Simulation summary

Within HSE06 on r²SCAN geometries, a Zn atom (with a share of the trapped electrons; neighbours O at 1.99, 2.05 and 2.10 Å; nearest metal Zn at 2.61 Å; 1.9 Å from the defect) at an O vacancy holding one H (charge -1; as H on metal; the missing O was bonded to 4 Zn; nearest metals Zn at 1.9 Å, Zn at 2.0 Å, Zn at 2.1 Å, Zn at 2.2 Å and Zn at 3.4 Å) in amorphous Ga-Zn oxide (Ga:Zn = 1:5) (remark: such values missed their lab check; a learned potential made the glass; it may ionize in a larger cell; metals trap two of the electrons, and in HSE06 such forms are almost never as stable as charge +1) is found to have a C_Q(⁶⁷Zn) of 11.8 MHz and a quadrupole asymmetry parameter η of 0.85. Within r2SCAN meta-GGA, a Zn atom (bonded to 4 O and 1 H; to 5 O without the defect; 2.13 Å from the defect) at an O vacancy holding two H (charge 0; as two H on metals; the missing O was bonded to 1 In and 3 Zn; nearest metals In at 2.0 Å, Zn at 2.1 Å, Zn at 2.1 Å, Zn at 2.3 Å and In at 3.3 Å) in amorphous indium-zinc oxide (1:3 In:Zn) (remark: such values missed their lab check; a learned potential made the glass) is found to have a C_Q(⁶⁷Zn) of -19.1 MHz and a quadrupole asymmetry parameter η of 0.61. A Zn atom (with a share of the trapped electrons; neighbours O at 2.01, 2.04 and 2.14 Å; nearest metal In at 2.67 Å; 4.14 Å from the defect) at an O vacancy holding one H (charge -1; as H on metal; the missing O was bonded to 3 In; nearest metals In at 2.1 Å, In at 2.6 Å, In at 2.6 Å, Ga at 2.6 Å and Ga at 3.1 Å) in amorphous In-Ga-Zn-O (In:Ga:Zn = 2:1:3) was studied in HSE06 on r²SCAN geometries (remark: such values missed their lab check; a learned potential made the glass; the structure isn't a minimum in HSE06; it may ionize in a larger cell; metals trap two of the electrons, and in HSE06 such forms are almost never as stable as charge +1; the sign means little, as η is near 1), where its C_Q(⁶⁷Zn) equals 13.2 MHz and its quadrupole asymmetry parameter η equals 0.99. Within LAK on r²SCAN geometries, a Zn atom (with a share of the trapped electrons; neighbours O at 1.96, 2.01 and 2.04 Å; nearest metal In at 2.61 Å; 1.57 Å from the defect) at an O vacancy (charge 0; the missing O was bonded to 1 In and 3 Zn; nearest metals Zn at 1.6 Å, In at 1.6 Å, Zn at 2.2 Å, Zn at 2.8 Å and In at 3.3 Å) in amorphous indium-zinc oxide (1:2 In:Zn) (remark: such values missed their lab check; a learned potential made the glass; it may ionize in a larger cell) is found to have a C_Q(⁶⁷Zn) of 13.8 MHz and a quadrupole asymmetry parameter η of 0.68. Within LAK on r²SCAN geometries, a Zn atom (bonded to 4 O; 3.89 Å from the defect) at interstitial H (charge -1; as H on metal; nearest metals Zn at 1.7 Å, In at 2.0 Å, Zn at 2.8 Å, In at 3.3 Å and Zn at 3.4 Å) in amorphous In-Ga-Zn-O (In:Ga:Zn = 1:1:4) (remark: such values missed their lab check; a learned potential made the glass; usually not the lowest form at this charge) is found to have a C_Q(⁶⁷Zn) of 21.6 MHz. A Zn atom (bonded to 5 O; 3.46 Å from the defect) at interstitial H (charge -1; as H on metal; nearest metals Zn at 1.7 Å, Zn at 1.7 Å, Zn at 1.7 Å, Zn at 3.3 Å and Zn at 3.4 Å) in amorphous indium-zinc oxide (1:5 In:Zn) was studied in r2SCAN meta-GGA (remark: such values missed their lab check; a learned potential made the glass; usually not the lowest form at this charge), where its C_Q(⁶⁷Zn) equals -13.0 MHz and its quadrupole asymmetry parameter η equals 0.79. Within HSE06 on r²SCAN geometries, a Zn atom (bonded to 4 O at 1.93 to 2.03 Å) in amorphous In-Ga-Zn-O (In:Ga:Zn = 1:3:2) (defect-free, melt-quenched sample 8) (remark: such values missed their lab check; a learned potential made the glass) is found to have a C_Q(⁶⁷Zn) of 14.5 MHz. Within r2SCAN meta-GGA, a Zn atom (bonded to 4 O at 1.88 to 2.04 Å) in amorphous In-Ga-Zn-O (In:Ga:Zn = 4:1:1) (defect-free, melt-quenched sample 7) (remark: such values missed their lab check; a learned potential made the glass) is found to have a C_Q(⁶⁷Zn) of 26.3 MHz and a quadrupole asymmetry parameter η of 0.88. A Zn atom (bonded to 4 O; 3.67 Å from the defect) at interstitial H (charge -1; as H on metal; nearest metals Zn at 1.7 Å, Zn at 1.7 Å, Zn at 3.2 Å, Ga at 3.3 Å and Ga at 3.3 Å) in amorphous gallium-zinc oxide (1:1 Ga:Zn) was studied in LAK on r²SCAN geometries (remark: such values missed their lab check; a learned potential made the glass; usually not the lowest form at this charge; the sign means little, as η is near 1), where its C_Q(⁶⁷Zn) equals 18.6 MHz. A Zn atom (bonded to 4 O; 3.89 Å from the defect) at an O vacancy (charge +2; the missing O was bonded to 1 Ga and 2 Zn; nearest metals Zn at 2.3 Å, Zn at 2.6 Å, Ga at 2.9 Å, Zn at 3.1 Å and Zn at 3.1 Å) in amorphous gallium-zinc oxide (1:2 Ga:Zn) was studied in HSE06 on r²SCAN geometries (remark: such values missed their lab check; a learned potential made the glass), where its C_Q(⁶⁷Zn) equals -25.4 MHz. A Zn atom (bonded to 5 O and 1 H; to 5 O without the defect; 2.25 Å from the defect) at interstitial H (charge -1; as H on metal; nearest metals Zn at 1.6 Å, Zn at 2.2 Å, Zn at 2.7 Å, In at 2.8 Å and Zn at 3.0 Å) in amorphous In-Zn oxide (In:Zn = 2:1) was studied in HSE06 on r²SCAN geometries (remark: such values missed their lab check; a learned potential made the glass; usually not the lowest form at this charge; includes a lasting rearrangement of the glass; the sign means little, as η is near 1), where its C_Q(⁶⁷Zn) equals -14.5 MHz. Within r2SCAN meta-GGA, a Zn atom (bonded to 4 O; 2.65 Å from the defect) at interstitial H (charge +1; as a hydroxyl; nearest metals Zn at 2.3 Å, Zn at 2.4 Å, Ga at 2.5 Å, Zn at 2.6 Å and Ga at 2.7 Å) in amorphous In-Ga-Zn-O (In:Ga:Zn = 1:3:6) (remark: such values missed their lab check; a learned potential made the glass) is found to have a C_Q(⁶⁷Zn) of 28.3 MHz and a quadrupole asymmetry parameter η of 0.28. Within HSE06 on r²SCAN geometries, a Zn atom (bonded to 4 O; 3.39 Å from the defect) at an O vacancy holding one H (charge -1; as H on metal; the missing O was bonded to 2 In and 1 Ga; nearest metals In at 1.9 Å, In at 2.1 Å, Ga at 2.4 Å, Ga at 3.3 Å and Ga at 3.4 Å) in amorphous In-Ga-Zn-O (In:Ga:Zn = 3:2:1) (remark: such values missed their lab check; a learned potential made the glass; it may ionize in a larger cell; metals trap two of the electrons, and in HSE06 such forms are almost never as stable as charge +1) is found to have a C_Q(⁶⁷Zn) of 7.5 MHz. Within HSE06 on r²SCAN geometries, a Zn atom (bonded to 4 O; to 5 O without the defect; 2.07 Å from the defect) at an O vacancy holding two H (charge 0; as two H on metals; the missing O was bonded to 1 In, 1 Ga and 1 Zn; nearest metals Ga at 1.7 Å, Zn at 2.1 Å, In at 2.3 Å, Ga at 3.3 Å and Ga at 3.7 Å) in amorphous In-Ga-Zn-O (In:Ga:Zn = 1:4:1) (remark: such values missed their lab check; a learned potential made the glass; the sign means little, as η is near 1) is found to have a C_Q(⁶⁷Zn) of -8.1 MHz. Within r2SCAN meta-GGA, a Zn atom (bonded to 4 O; 3.75 Å from the defect) at an O vacancy with one H 2.1 Å away (charge -1; as H on metal; the missing O was bonded to 2 In and 2 Zn; the metals nearest to the vacant site are In at 1.4 Å, Zn at 2.2 Å, Zn at 2.6 Å, Zn at 2.7 Å and In at 2.7 Å) in amorphous In-Ga-Zn oxide (In:Ga:Zn = 5:1:6) (remark: such values missed their lab check; a learned potential made the glass; the structure isn't a minimum in HSE06; it may ionize in a larger cell; metals trap two of the electrons, and in HSE06 such forms are almost never as stable as charge +1) is found to have a C_Q(⁶⁷Zn) of 15.1 MHz and a quadrupole asymmetry parameter η of 0.32. A Zn atom (bonded to 5 O; 3.01 Å from the defect) at interstitial H (charge +1; as a hydroxyl; nearest metals Zn at 2.4 Å, Ga at 2.5 Å, In at 2.7 Å, Zn at 2.8 Å and Zn at 2.9 Å) in amorphous In-Ga-Zn-O (In:Ga:Zn = 1:2:1) was studied in LAK on r²SCAN geometries (remark: such values missed their lab check; a learned potential made the glass), where its C_Q(⁶⁷Zn) equals 28.8 MHz. A Zn atom (bonded to 4 O at 1.89 to 2.02 Å) in amorphous In-Ga-Zn-O (In:Ga:Zn = 2:1:2) (defect-free, melt-quenched sample 5) was studied in r2SCAN meta-GGA (remark: such values missed their lab check; a learned potential made the glass; the sign means little, as η is near 1), where its C_Q(⁶⁷Zn) equals -15.7 MHz and its quadrupole asymmetry parameter η equals 1. A Zn atom (bonded to 4 O; 2.70 Å from the defect) at interstitial H (charge -1; as H on metal; nearest metals Zn at 1.6 Å, In at 2.0 Å, In at 2.7 Å, Zn at 2.7 Å and Zn at 2.8 Å) in amorphous indium-zinc oxide (1:1 In:Zn) was studied in HSE06 on r²SCAN geometries (remark: such values missed their lab check; a learned potential made the glass; usually not the lowest form at this charge; includes a lasting rearrangement of the glass), where its C_Q(⁶⁷Zn) equals 33.3 MHz. Within r2SCAN meta-GGA, a Zn atom (bonded to 5 O; 2.84 Å from the defect) at an O vacancy holding two H (charge +2; as one H on metal and a hydroxyl; the missing O was bonded to 1 In, 2 Ga and 1 Zn; nearest metals Ga at 1.8 Å, Ga at 2.3 Å, In at 2.4 Å, Zn at 2.8 Å and Ga at 3.4 Å) in amorphous In-Ga-Zn-O (In:Ga:Zn = 2:3:1) (remark: such values missed their lab check; a learned potential made the glass) is found to have a C_Q(⁶⁷Zn) of 21.8 MHz and a quadrupole asymmetry parameter η of 0.89. Within r2SCAN meta-GGA, a Zn atom (bonded to 4 O at 1.97 to 2.00 Å) in amorphous In-Ga-Zn-O (In:Ga:Zn = 5:1:3) (defect-free, melt-quenched sample 5) (remark: such values missed their lab check; a learned potential made the glass; the sign means little, as η is near 1) is found to have a C_Q(⁶⁷Zn) of 17.4 MHz and a quadrupole asymmetry parameter η of 0.98. Within HSE06 on r²SCAN geometries, a Zn atom (bonded to 4 O at 1.90 to 2.05 Å) in amorphous In-Ga-Zn oxide (In:Ga:Zn = 1:1:2) (defect-free, quenched sample 8) (remark: such values missed their lab check; a learned potential made the glass) is found to have a C_Q(⁶⁷Zn) of 22.4 MHz. A Zn atom (bonded to 5 O; to 4 O without the defect; 2.50 Å from the defect) at interstitial H (charge -1; as a hydroxyl; nearest metals Zn at 2.5 Å, Ga at 2.5 Å, Ga at 2.6 Å, Ga at 2.6 Å and Ga at 2.8 Å) in amorphous gallium-zinc oxide (5:1 Ga:Zn) was studied in r2SCAN meta-GGA (remark: such values missed their lab check; a learned potential made the glass; metals trap two of the electrons), where its C_Q(⁶⁷Zn) equals 19.4 MHz and its quadrupole asymmetry parameter η equals 0.81. Within LAK on r²SCAN geometries, a Zn atom (bonded to 4 O; 3.67 Å from the defect) at an O vacancy holding one H (charge +1; as H on metal; the missing O was bonded to 2 In and 1 Ga; nearest metals Ga at 2.0 Å, In at 2.3 Å, In at 2.7 Å, Zn at 3.7 Å and Ga at 3.8 Å) in amorphous In-Ga-Zn-O (In:Ga:Zn = 10:1:1) (remark: such values missed their lab check; a learned potential made the glass) is found to have a C_Q(⁶⁷Zn) of -25.4 MHz. A Zn atom (bonded to 6 O; 3.53 Å from the defect) at interstitial H (charge -1; as a hydroxyl; nearest metals Ga at 2.2 Å, Zn at 2.3 Å, In at 2.4 Å, In at 3.0 Å and In at 3.0 Å) in amorphous In-Ga-Zn-O (In:Ga:Zn = 2:1:1) was studied in LAK on r²SCAN geometries (remark: such values missed their lab check; a learned potential made the glass; it may ionize in a larger cell; metals trap two of the electrons, and in HSE06 such forms are almost never as stable as charge +1), where its C_Q(⁶⁷Zn) equals 10.5 MHz. A Zn atom (bonded to 4 O; 3.48 Å from the defect) at an O vacancy holding one H (charge +1; as H on metal; the missing O was bonded to 2 Ga and 1 Zn; nearest metals Ga at 1.6 Å, Zn at 1.9 Å, Ga at 2.1 Å, Zn at 3.4 Å and Zn at 3.7 Å) in amorphous gallium-zinc oxide (2:1 Ga:Zn) was studied in r2SCAN meta-GGA (remark: such values missed their lab check; a learned potential made the glass), where its C_Q(⁶⁷Zn) equals 36.0 MHz and its quadrupole asymmetry parameter η equals 0.62. Within LAK on r²SCAN geometries, a Zn atom (bonded to 5 O; 2.60 Å from the defect) at interstitial H (charge -1; as a hydroxyl; nearest metals In at 2.5 Å, In at 2.6 Å, Zn at 2.6 Å, Zn at 2.7 Å and Zn at 2.7 Å) in amorphous In-Ga-Zn-O (In:Ga:Zn = 3:1:2) (remark: such values missed their lab check; a learned potential made the glass; metals trap two of the electrons, and in HSE06 such forms are almost never as stable as charge +1; includes a lasting rearrangement of the glass) is found to have a C_Q(⁶⁷Zn) of -12.6 MHz.